Computed values

Crystal, System, Functional, Remark, "Energy of the transition state relative to the neutral dangling bond alone, H2 in the gas and a hole at the valence edge of InP [eV]"
an In dangling bond (backed by two P and one O) near the interface of Al2O3 on In-terminated InP(001), "0.4 Å into the InP from interface 2, the lower cation-terminated (001) face of InP against Al2O3, total charge +1, reaction: In-H + H in a bond of the channel → bare In + H2", HISS, one path at one site in one model; the bonds that change differ from those named; not checked against measurements, -0.17